Relaxed structures from a DFT study of La in place of Hf at the 180° domain wall on (010) in polar orthorhombic (Pca21) Hf0.5Zr0.5O2

They can include metastable forms and reference structures, such as a clean host or a free molecule. Learned potentials proposed many of the starting structures, and made any amorphous part.

The defect with the wall at one place (Hf43LaO176Zr44, charge -1), relaxed in r2SCAN+rVV10:
264
Lattice="5.1317 5.1459 0 -5.1317 5.1459 0 -0.1282 0.0544 54.5146" pbc="T T T"
O -3.958 6.196 0.011
O 1.174 6.196 0.011
O 1.23 3.715 0.051
O -1.317 4.003 0.058
O 3.815 4.003 0.058
O 1.23 8.86 0.051
Hf -0.033 2.49 1.18
Zr -2.568 5.241 1.194
Zr 2.563 5.241 1.194
Hf -0.033 7.636 1.179
O 1.748 1.909 2.184
O -0.812 5.91 2.219
O 4.32 5.91 2.219
O 1.748 7.055 2.184
O -0.888 3.361 2.785
O -3.458 4.46 2.825
O 1.674 4.46 2.825
O -0.888 8.506 2.785
Zr -2.654 2.737 3.815
Zr 2.478 2.737 3.815
Hf -0.089 5.013 3.832
Hf -0.089 10.159 3.832
O 1.2 1.222 4.783
O -1.349 1.389 4.787
O 1.2 6.368 4.783
O -1.349 6.535 4.787
O 1.212 3.803 5.189
O -1.337 3.952 5.187
O 3.795 3.952 5.187
O 1.212 8.949 5.189
Hf -0.07 2.429 6.114
Zr -2.635 5.322 6.12
Zr 2.497 5.322 6.12
Hf -0.07 7.575 6.114
O 1.792 1.939 7.081
O -0.762 5.858 7.106
O 4.369 5.858 7.106
O 1.792 7.085 7.081
O -0.752 3.282 7.804
O -3.329 4.515 7.829
O 1.802 4.515 7.829
O -0.752 8.428 7.804
Zr -2.622 2.749 8.765
Zr 2.509 2.749 8.765
Hf -0.057 5.002 8.773
Hf -0.057 10.148 8.773
O -1.328 1.377 9.72
O -3.911 6.379 9.716
O 1.221 6.379 9.716
O -1.328 6.523 9.72
O 1.225 3.798 10.127
O -1.324 3.959 10.125
O 3.807 3.959 10.125
O 1.225 8.944 10.127
Hf -0.065 2.437 11.056
Zr -2.629 5.316 11.066
Zr 2.502 5.316 11.066
Hf -0.065 7.583 11.056
O 1.716 1.889 12.071
O -0.845 5.925 12.11
O 4.287 5.924 12.11
O 1.716 7.035 12.071
O -0.755 3.335 12.698
O -3.33 4.475 12.726
O 1.801 4.475 12.726
O -0.755 8.481 12.698
Zr -2.536 2.693 13.689
Zr 2.595 2.693 13.689
Hf 0.016 5.052 13.704
Hf 0.016 10.198 13.704
O -1.219 1.464 14.796
O -3.8 6.286 14.783
O 1.332 6.286 14.783
O -1.219 6.609 14.796
O 1.24 3.653 14.951
O -1.312 4.089 14.959
O 3.82 4.089 14.959
O 1.24 8.799 14.951
Hf -0.077 2.577 16.114
Zr -2.647 5.178 16.112
Zr 2.485 5.178 16.112
Hf -0.077 7.723 16.114
O 1.212 1.54 17.347
O -3.937 4.148 17.346
O 1.195 4.148 17.346
O 1.212 6.686 17.347
O -1.353 3.606 17.352
O -1.341 6.214 17.355
O 3.791 6.214 17.355
O -1.353 8.751 17.352
Hf -0.062 5.181 18.603
Hf 5.07 5.181 18.603
Zr -2.622 7.718 18.605
Zr 2.509 7.718 18.605
O 1.173 3.666 19.744
O 1.173 8.812 19.744
O -1.379 4.099 19.752
O 3.753 4.099 19.752
O -1.455 1.465 19.917
O -4.036 6.291 19.906
O 1.095 6.291 19.906
O -1.455 6.611 19.917
Hf -0.147 2.701 21.011
Zr -2.727 5.06 21.027
Zr 2.405 5.06 21.027
Hf -0.148 7.847 21.011
O -1.934 3.278 21.977
O 0.623 4.418 22.004
O -1.934 8.424 21.976
O 0.623 9.564 22.004
O 0.729 1.824 22.59
O -1.832 5.869 22.629
O 3.3 5.869 22.628
O 0.729 6.97 22.59
Zr -2.622 7.582 23.649
Zr 2.51 7.582 23.649
Hf -0.055 0.172 23.658
Hf -0.055 5.318 23.658
O 1.202 3.795 24.575
O -1.348 3.955 24.572
O 3.784 3.955 24.571
O 1.202 8.94 24.575
O -1.337 1.371 24.987
O -3.92 6.38 24.984
O 1.211 6.38 24.983
O -1.337 6.517 24.987
Hf -0.064 2.754 25.939
Zr -2.63 5.001 25.947
Zr 2.502 5.001 25.947
Hf -0.064 7.9 25.938
O -1.936 3.23 26.863
O 0.62 4.482 26.888
O -1.937 8.375 26.861
O 0.617 9.629 26.886
O 0.644 1.902 27.603
O -1.908 5.811 27.626
O 3.226 5.811 27.626
O 0.647 7.046 27.6
Hf -0.032 0.185 28.6
Hf -0.032 5.331 28.6
Zr -2.598 7.572 28.595
Zr 2.535 7.568 28.595
O 1.236 3.817 29.493
O -1.313 3.936 29.486
O 3.816 3.936 29.481
O 1.237 8.96 29.482
O -1.301 1.356 29.936
O -3.883 6.395 29.927
O 1.25 6.388 29.925
O -1.302 6.504 29.929
Hf -0.03 2.759 30.867
Zr -2.6 4.994 30.876
Zr 2.54 4.996 30.882
Hf -0.03 7.909 30.864
O -1.923 3.219 31.771
O -4.519 4.508 31.78
O 0.644 4.483 31.814
O -1.919 8.363 31.772
O 0.648 1.91 32.542
O 0.674 7.043 32.518
O -1.878 5.805 32.554
O 3.238 5.786 32.583
Hf 0.012 0.175 33.546
Hf 0.001 5.349 33.523
Zr -2.569 7.566 33.523
Zr 2.585 7.558 33.524
O -3.831 3.822 34.302
O 1.285 3.84 34.422
O -1.261 3.912 34.385
O -1.275 9.056 34.427
O -3.83 6.403 34.839
O -1.267 1.324 34.925
O 1.273 6.431 34.863
O -1.272 6.511 34.856
Hf 0.003 2.783 35.786
Zr -2.507 4.976 35.794
Zr 2.509 4.995 35.813
Hf 0.006 7.915 35.776
O -4.3 4.443 36.554
O 0.542 4.592 36.679
O -1.845 3.217 36.766
O -1.775 8.513 36.834
O 0.797 2.059 37.417
O -1.938 5.83 37.534
O 2.823 5.842 37.571
O 0.503 7.189 37.587
La -0.105 0.119 38.381
Hf -0.044 5.359 38.475
Zr -2.597 7.582 38.518
Zr 2.466 7.62 38.51
O 1.182 3.861 39.4
O -1.335 3.97 39.427
O 3.687 3.857 39.584
O 1.266 8.89 39.595
O -1.439 1.444 39.934
O 1.164 6.389 39.884
O -1.326 6.481 39.883
O -3.859 6.509 39.964
Hf -0.072 2.781 40.772
Zr -2.631 5.021 40.805
Zr 2.459 5.024 40.809
Hf -0.091 7.889 40.834
O -1.914 3.29 41.809
O -4.536 4.501 41.807
O 0.609 4.49 41.794
O -1.936 8.412 41.85
O 0.555 1.944 42.539
O 0.602 7.063 42.534
O -1.96 5.827 42.55
O 3.148 5.822 42.553
Hf -0.109 0.204 43.455
Hf -0.1 5.34 43.466
Zr -2.679 7.585 43.467
Zr 2.48 7.594 43.451
O 1.176 3.835 44.425
O -1.367 3.958 44.432
O 3.762 3.96 44.436
O 1.182 8.976 44.418
O -1.393 1.393 44.858
O -3.978 6.391 44.86
O 1.16 6.396 44.855
O -1.386 6.53 44.856
Hf -0.099 2.769 45.742
Zr -2.667 5.016 45.747
Zr 2.466 5.021 45.747
Hf -0.097 7.918 45.735
O -1.946 3.268 46.742
O -1.948 8.412 46.742
O 0.61 4.468 46.77
O 0.612 9.613 46.77
O 0.561 1.914 47.454
O -1.992 5.824 47.48
O 3.143 5.825 47.479
O 0.562 7.06 47.451
Hf -0.137 0.188 48.399
Hf -0.138 5.336 48.398
Zr -2.705 7.595 48.388
Zr 2.425 7.594 48.389
O 1.139 3.805 49.403
O -1.41 3.974 49.4
O 3.722 3.974 49.4
O 1.139 8.951 49.404
O -1.417 1.433 49.766
O -3.997 6.345 49.754
O 1.135 6.345 49.753
O -1.417 6.579 49.765
Hf -0.105 2.743 50.698
Zr -2.673 5.038 50.716
Zr 2.459 5.038 50.716
Hf -0.105 7.889 50.699
O -1.681 3.442 51.868
O -4.249 4.26 51.909
O 0.882 4.26 51.909
O -1.681 8.588 51.868
O 0.631 1.748 52.264
O 3.197 5.95 52.31
O -1.934 5.95 52.309
O 0.632 6.893 52.263
Zr 2.269 2.573 53.284
Hf -0.254 5.226 53.313
Hf 4.878 5.226 53.313
Zr 2.27 7.719 53.284
O -1.504 1.578 54.502
O -1.504 6.723 54.502

The defect with the wall at one place (Hf43LaO176Zr44, charge -1), relaxed in r2SCAN+rVV10:
264
Lattice="5.1317 5.1459 0 -5.1317 5.1459 0 -0.1282 0.0544 54.5146" pbc="T T T"
O -3.877 6.201 -0.003
O 1.255 6.201 -0.003
Hf 0.015 2.523 1.171
Zr -2.509 5.221 1.198
Zr 2.623 5.221 1.198
Hf 0.014 7.668 1.171
O -0.805 0.817 2.2
O 1.76 1.894 2.158
O -0.805 5.963 2.2
O 1.76 7.04 2.158
O -0.983 3.439 2.674
O -3.549 4.42 2.723
O 1.583 4.42 2.723
O -0.983 8.585 2.674
Zr -2.671 2.75 3.797
Zr 2.461 2.749 3.797
Hf -0.106 5.028 3.814
Hf -0.106 10.173 3.814
O 1.196 1.223 4.735
O -1.354 1.415 4.741
O 1.196 6.369 4.736
O -1.354 6.561 4.742
O 1.187 3.815 5.131
O -1.361 3.966 5.127
O 3.771 3.966 5.128
O 1.187 8.961 5.131
Hf -0.087 2.442 6.099
Zr -2.651 5.336 6.107
Zr 2.481 5.336 6.108
Hf -0.086 7.588 6.1
O 1.78 1.962 7.023
O -0.777 5.861 7.05
O 4.358 5.86 7.048
O 1.779 7.107 7.025
O -0.811 3.3 7.752
O -3.39 4.524 7.778
O 1.745 4.524 7.778
O -0.808 8.444 7.754
Zr -2.69 2.772 8.754
Zr 2.444 2.768 8.754
Hf -0.123 5.01 8.76
Hf -0.123 10.156 8.76
O 1.163 1.256 9.64
O -1.39 1.382 9.641
O 1.161 6.403 9.645
O -1.389 6.526 9.652
O 1.148 3.836 10.086
O 3.729 3.947 10.084
O -1.403 3.953 10.082
O 1.148 8.984 10.092
Hf -0.123 2.432 11.024
Zr -2.692 5.345 11.042
Zr 2.448 5.347 11.037
Hf -0.123 7.582 11.027
O 1.768 1.979 11.93
O 4.367 5.833 11.939
O 1.771 7.123 11.93
O -0.797 5.859 11.972
O -0.827 3.3 12.675
O 1.726 4.535 12.712
O -3.392 4.555 12.741
O -0.801 8.432 12.7
Zr -2.737 2.784 13.684
Zr 2.418 2.775 13.682
Hf -0.153 4.994 13.683
Hf -0.163 10.167 13.708
O 1.11 6.43 14.543
O 3.679 6.521 14.459
O 1.125 1.286 14.585
O -1.435 6.502 14.58
O 1.122 3.832 15.013
O -1.424 3.91 15.021
O 3.679 3.937 14.998
O 1.116 9.018 15.084
Hf -0.156 2.428 15.937
Hf -0.152 7.558 15.948
Zr -2.659 5.347 15.974
Zr 2.358 5.365 15.954
O 4.156 5.894 16.707
O -0.69 5.748 16.836
O 1.698 7.125 16.924
O 1.629 1.832 16.991
O -0.943 8.282 17.577
O -0.653 3.151 17.746
O -2.972 4.501 17.73
O 1.79 4.512 17.692
La -0.045 10.226 18.54
Hf -0.105 4.983 18.635
Zr -2.617 2.723 18.672
Zr 2.449 2.76 18.679
O 1.186 6.371 19.586
O -1.33 6.482 19.559
O -3.835 6.485 19.744
O -1.415 1.453 19.755
O 1.176 3.861 20.04
O -1.314 3.955 20.042
O 3.709 3.835 20.121
O 1.289 8.898 20.092
Hf -0.078 7.563 20.933
Hf -0.058 2.455 20.996
Zr -2.608 5.318 20.971
Zr 2.482 5.321 20.966
O 1.777 1.925 22.016
O 4.377 5.848 21.973
O -0.767 5.859 21.96
O 1.756 7.048 21.974
O -0.754 3.286 22.687
O -3.299 4.516 22.708
O 1.809 4.51 22.704
O -0.706 8.405 22.692
Zr -2.621 2.744 23.61
Zr 2.539 2.754 23.626
Hf -0.041 5.007 23.625
Hf -0.031 10.143 23.614
O -1.321 1.377 24.594
O -3.903 6.373 24.612
O 1.226 6.375 24.607
O -1.315 6.517 24.602
O 1.248 3.795 25.006
O -1.298 3.966 25.004
O 3.839 3.971 25.009
O 1.254 8.932 25.009
Hf -0.053 2.437 25.904
Zr -2.615 5.312 25.919
Zr 2.518 5.317 25.919
Hf -0.05 7.585 25.912
O 1.703 1.873 26.969
O -0.86 5.949 27.009
O 4.271 5.95 27.007
O 1.703 7.017 26.969
O -0.73 3.343 27.572
O -3.307 4.471 27.603
O 1.829 4.472 27.603
O -0.729 8.49 27.575
Zr -2.504 2.694 28.535
Zr -2.505 7.839 28.535
Hf 0.047 5.055 28.552
Hf 0.045 10.203 28.553
O -1.211 1.463 29.683
O -3.794 6.291 29.673
O 1.338 6.291 29.672
O -1.212 6.608 29.684
O 1.289 3.654 29.832
O -1.262 4.09 29.84
O 3.87 4.091 29.841
O 1.289 8.801 29.832
Hf -0.036 2.57 30.957
Zr -2.608 5.186 30.956
Zr 2.523 5.186 30.956
Hf -0.036 7.716 30.957
O 1.217 1.537 32.233
O -1.267 3.603 32.245
O -3.851 4.149 32.24
O 1.28 4.149 32.239
O -1.337 6.214 32.244
O 3.795 6.214 32.243
O 1.217 6.683 32.232
O -1.266 8.748 32.246
Zr -2.597 2.583 33.45
Hf -5.164 5.167 33.444
Hf -0.032 5.167 33.444
Zr -2.596 7.729 33.45
O 1.195 3.664 34.625
O -1.358 4.109 34.631
O 3.774 4.109 34.632
O 1.195 8.81 34.625
O -1.483 1.477 34.814
O -4.062 6.29 34.795
O 1.069 6.29 34.795
O -1.483 6.623 34.815
Hf -0.153 2.709 35.861
Zr -2.73 5.064 35.874
Zr 2.402 5.064 35.874
Hf -0.153 7.855 35.862
O -1.942 3.283 36.859
O 0.612 4.428 36.885
O -1.942 8.429 36.859
O 0.612 9.574 36.885
O 0.67 1.846 37.486
O -1.892 5.861 37.525
O 3.239 5.861 37.525
O 0.67 6.992 37.486
Hf -0.099 0.177 38.511
Hf -0.099 5.323 38.511
Zr -2.666 7.591 38.5
Zr 2.465 7.591 38.5
O 1.163 3.804 39.46
O -1.386 3.959 39.457
O 3.746 3.959 39.457
O 1.163 8.95 39.46
O -1.395 1.379 39.872
O -3.978 6.386 39.869
O 1.154 6.385 39.869
O -1.394 6.525 39.872
Hf -0.115 2.761 40.792
Zr -2.681 5.009 40.799
Zr 2.451 5.009 40.799
Hf -0.115 7.907 40.792
O -1.989 3.241 41.749
O -1.989 8.387 41.749
O 0.565 4.484 41.774
O 0.565 9.63 41.774
O 0.563 1.913 42.487
O -1.991 5.813 42.512
O 3.14 5.813 42.512
O 0.563 7.059 42.487
Zr -2.684 7.579 43.446
Zr 2.448 7.579 43.446
Hf -0.117 0.192 43.454
Hf -0.118 5.338 43.454
O 1.154 3.822 44.377
O -1.395 3.945 44.374
O 3.736 3.944 44.374
O 1.154 8.968 44.377
O -1.398 1.372 44.813
O -3.98 6.395 44.811
O 1.151 6.395 44.811
O -1.398 6.518 44.813
Hf -0.12 2.766 45.724
Zr -2.686 5.006 45.731
Zr 2.446 5.006 45.731
Hf -0.12 7.912 45.724
O -1.992 3.244 46.678
O 0.562 4.484 46.703
O -1.992 8.39 46.678
O 0.562 9.63 46.703
O 0.551 1.913 47.412
O -2.004 5.816 47.437
O 3.128 5.816 47.437
O 0.551 7.059 47.412
Hf -0.135 0.188 48.385
Hf -0.135 5.334 48.385
Zr -2.702 7.586 48.378
Zr 2.43 7.586 48.378
O 1.133 3.812 49.324
O -1.414 3.958 49.322
O 3.717 3.958 49.322
O 1.133 8.958 49.324
O -1.411 1.397 49.728
O -3.993 6.372 49.724
O 1.139 6.372 49.724
O -1.41 6.542 49.728
Hf -0.119 2.751 50.666
Zr -2.686 5.025 50.683
Zr 2.446 5.025 50.683
Hf -0.12 7.897 50.666
O -1.867 3.314 51.697
O -4.435 4.387 51.741
O 0.697 4.387 51.741
O -1.867 8.46 51.697
O 0.586 1.847 52.285
O -1.976 5.856 52.321
O 3.156 5.856 52.321
O 0.587 6.992 52.285
Zr 2.327 2.539 53.3
Hf -0.202 5.268 53.318
Hf 4.929 5.268 53.318
Zr 2.328 7.685 53.3
O -1.422 1.57 54.478
O 1.102 3.783 54.472
O -1.445 4.044 54.482
O 3.687 4.044 54.481
O -1.422 6.716 54.478
O 1.102 8.929 54.472

The defect with the wall at one place (Hf43LaO176Zr44, charge -1), relaxed in r2SCAN+rVV10:
264
Lattice="5.1317 5.1459 0 -5.1317 5.1459 0 -0.1282 0.0544 54.5146" pbc="T T T"
O -3.836 6.205 -0.004
O 1.295 6.205 -0.004
Hf 0.06 2.523 1.167
Zr -2.464 5.228 1.192
Zr 2.668 5.228 1.192
Hf 0.06 7.669 1.167
O -0.755 0.816 2.198
O 1.81 1.903 2.156
O -0.755 5.962 2.198
O 1.81 7.049 2.156
O -0.916 3.436 2.682
O -3.482 4.431 2.731
O 1.65 4.431 2.731
O -0.916 8.582 2.682
Zr -2.611 2.753 3.794
Zr 2.521 2.753 3.794
Hf -0.046 5.033 3.812
Hf -0.046 10.179 3.812
O -1.294 1.42 4.744
O -3.876 6.373 4.739
O 1.256 6.373 4.739
O -1.294 6.566 4.744
O 1.249 3.818 5.132
O -1.299 3.973 5.128
O 3.832 3.973 5.128
O 1.249 8.964 5.132
Hf -0.025 2.449 6.099
Zr -2.59 5.339 6.107
Zr 2.541 5.339 6.106
Hf -0.025 7.595 6.099
O 1.83 1.96 7.035
O 1.83 7.105 7.035
O -0.725 0.729 7.06
O -0.724 5.874 7.059
O -0.744 3.311 7.75
O -0.745 8.457 7.749
O -3.321 4.525 7.774
O 1.81 4.525 7.774
Zr -2.606 2.766 8.751
Zr 2.525 2.767 8.75
Hf -0.042 5.023 8.756
Hf -0.042 10.169 8.756
O -1.302 1.401 9.677
O -3.887 6.394 9.673
O 1.246 6.393 9.674
O -1.303 6.548 9.673
O 1.229 3.816 10.077
O -1.32 3.981 10.075
O 3.811 3.982 10.073
O 1.229 8.961 10.076
Hf -0.055 2.461 11.04
Hf -0.056 7.607 11.039
Zr -2.621 5.331 11.056
Zr 2.51 5.33 11.058
O 1.714 1.913 12.033
O 1.712 7.058 12.036
O -0.848 5.949 12.072
O 4.277 5.954 12.082
O -0.778 3.357 12.647
O -0.784 8.505 12.641
O -3.353 4.504 12.675
O 1.776 4.505 12.679
Zr -2.531 2.682 13.679
Zr 2.592 2.687 13.681
Hf -0.003 5.091 13.695
Hf 0 10.23 13.692
O -1.282 1.442 14.823
O -3.864 6.318 14.808
O 1.268 6.311 14.818
O -1.279 6.594 14.805
O 1.202 8.787 14.835
O 1.198 3.651 14.85
O -1.353 4.118 14.87
O 3.778 4.117 14.864
Hf -0.095 2.635 16.069
Zr -2.714 5.102 16.099
Zr 2.432 5.104 16.102
Hf -0.094 7.779 16.066
O -1.824 3.302 17.037
O -1.82 8.45 17.035
O 0.712 9.495 17.047
O 0.755 4.316 17.104
O 0.992 1.686 17.499
O -1.564 5.944 17.547
O 1.004 6.832 17.496
O 3.554 5.925 17.579
Hf -5.057 5.277 18.711
Hf 0.064 5.309 18.688
Zr -2.508 7.568 18.675
Zr 2.649 7.551 18.684
O 1.333 8.898 19.503
O 1.328 3.779 19.628
O -1.221 3.936 19.581
O -1.236 9.077 19.623
O -3.8 6.368 19.968
O 1.306 6.391 20.002
O -1.237 6.509 19.995
O -1.232 1.325 20.061
Hf 0.035 2.764 20.976
Zr -2.475 4.972 20.981
Zr 2.547 4.978 20.999
Hf 0.043 7.891 20.962
O -4.258 4.426 21.739
O 0.604 4.567 21.875
O -1.795 3.214 21.953
O -1.723 8.499 22.024
O 0.861 2.022 22.576
O -1.875 5.825 22.702
O 2.899 5.845 22.732
O 0.567 7.161 22.756
La -0.061 0.099 23.57
Hf 0 5.341 23.662
Zr -2.553 7.568 23.705
Zr 2.513 7.606 23.696
O 1.221 3.84 24.58
O -1.296 3.958 24.61
O 3.726 3.844 24.768
O 1.307 8.869 24.779
O -1.397 1.428 25.115
O 1.208 6.37 25.061
O -3.816 6.493 25.142
O -1.284 6.466 25.061
Hf -0.032 2.765 25.961
Zr -2.592 5.005 25.994
Zr 2.499 5.008 25.999
Hf -0.052 7.873 26.023
O -1.877 3.272 26.99
O -4.501 4.49 26.986
O 0.644 4.478 26.973
O -1.9 8.393 27.031
O 0.599 1.928 27.721
O -1.917 5.814 27.733
O 3.191 5.808 27.736
O 0.647 7.047 27.715
Hf -0.065 0.191 28.644
Zr 2.525 7.58 28.641
Hf -0.056 5.327 28.655
Zr -2.634 7.57 28.657
O 1.217 3.824 29.602
O -1.326 3.943 29.608
O 3.803 3.944 29.613
O 1.223 8.965 29.595
O -1.347 1.373 30.042
O -3.933 6.384 30.044
O 1.205 6.39 30.039
O -1.341 6.51 30.04
Hf -0.06 2.76 30.928
Zr -2.628 5 30.932
Zr 2.506 5.005 30.932
Hf -0.058 7.909 30.921
O -1.941 3.236 31.899
O 0.614 4.479 31.925
O -1.943 8.381 31.898
O 0.616 9.623 31.925
O 0.594 1.917 32.649
O 0.595 7.063 32.647
O -1.96 5.8 32.673
O 3.175 5.801 32.673
Hf -0.074 0.189 33.59
Hf -0.076 5.337 33.589
Zr -2.641 7.573 33.579
Zr 2.49 7.572 33.58
O 1.204 3.822 34.528
O -1.346 3.936 34.524
O 3.786 3.936 34.524
O 1.204 8.967 34.529
O -1.358 1.366 34.97
O -3.94 6.391 34.968
O 1.191 6.392 34.967
O -1.358 6.512 34.97
Hf -0.075 2.763 35.857
Zr -2.64 5.001 35.863
Zr 2.491 5.001 35.863
Hf -0.075 7.909 35.857
O -1.958 3.236 36.822
O 0.595 4.484 36.847
O -1.958 8.382 36.822
O 0.595 9.63 36.847
O 0.582 1.92 37.573
O -1.972 5.803 37.597
O 3.159 5.803 37.598
O 0.582 7.065 37.573
Hf -0.086 0.192 38.521
Hf -0.086 5.338 38.521
Zr -2.652 7.574 38.512
Zr 2.48 7.574 38.512
O -1.359 3.938 39.447
O 3.773 3.938 39.447
O 1.191 3.824 39.451
O 1.191 8.97 39.451
O -1.366 1.368 39.894
O -3.948 6.395 39.891
O 1.183 6.395 39.891
O -1.366 6.514 39.893
Hf -0.085 2.765 40.788
Zr -2.651 5.003 40.795
Zr 2.481 5.003 40.795
Hf -0.085 7.911 40.788
O -1.967 3.238 41.745
O -1.967 8.384 41.745
O 0.586 4.487 41.77
O 0.586 9.633 41.77
O 0.578 1.92 42.495
O -1.976 5.806 42.52
O 3.155 5.806 42.52
O 0.578 7.066 42.495
Zr -2.657 7.577 43.444
Zr 2.474 7.577 43.444
Hf -0.092 0.194 43.452
Hf -0.092 5.34 43.452
O 1.184 3.825 44.376
O -1.366 3.942 44.373
O 3.766 3.942 44.373
O 1.184 8.971 44.376
O -1.369 1.372 44.815
O -3.952 6.395 44.812
O 1.18 6.395 44.812
O -1.369 6.518 44.815
Hf -0.089 2.766 45.72
Zr -2.655 5.007 45.728
Zr 2.477 5.007 45.728
Hf -0.089 7.912 45.72
O -1.959 3.246 46.678
O 0.595 4.483 46.703
O -1.959 8.392 46.678
O 0.595 9.629 46.703
O 0.583 1.915 47.413
O -1.971 5.816 47.438
O 3.16 5.816 47.438
O 0.583 7.061 47.413
Hf -0.1 0.19 48.381
Hf -0.1 5.336 48.381
Zr -2.667 7.586 48.375
Zr 2.465 7.586 48.375
O 1.171 3.814 49.325
O -1.377 3.959 49.323
O 3.754 3.959 49.323
O 1.171 8.96 49.325
O -1.375 1.399 49.727
O -3.957 6.372 49.724
O 1.174 6.372 49.723
O -1.375 6.545 49.727
Hf -0.081 2.752 50.663
Zr -2.647 5.027 50.681
Zr 2.485 5.027 50.681
Hf -0.081 7.898 50.663
O -1.821 3.32 51.7
O -4.389 4.384 51.745
O 0.743 4.384 51.745
O -1.821 8.466 51.7
O 0.629 1.847 52.283
O -1.934 5.859 52.32
O 3.197 5.859 52.32
O 0.629 6.992 52.283
Hf -0.161 0.124 53.315
Hf -0.161 5.27 53.315
Zr -2.764 7.689 53.296
Zr 2.368 7.689 53.296
O -1.381 1.573 54.476
O 1.148 3.788 54.474
O -1.398 4.046 54.485
O 3.733 4.046 54.485
O -1.381 6.719 54.476
O 1.148 8.934 54.474
